Computed values

ThZr3N4I4 (space group I4mm); SevenNet-l3i5+D3(BJ) (machine-learned potential) (remark: doubtful: the cell and its end members may not have kept one structure); mixing energy relative to ThNI and ZrNI in the P4/nmm structure: -2.217 meV atom⁻¹